{"formula": "Mo", "sg": "Im-3m, no. 229", "case": "(112)[-1-11] shear at a constant hydrostatic pressure of 4 GPa, other stress components relaxed, stress and strain relative to the hydrostatic state", "xc": "r²SCAN", "d_min(Mo–Mo) at peak stress (neighbor pairs of the unstrained lattice) [Å]": 2.61, "max. Mo-Mo interatomic distance at max. stress (zero-strain neighbor list) [Å]": 3.40}
{"formula": "MoP (32-52) twin boundary (WC type)", "xc": "r²SCAN", "closest Mo-Mo approach [Å]": 2.72, "shortest molybdenum-phosphorus distance [Å]": 2.30, "closest P-P approach [Å]": 2.68}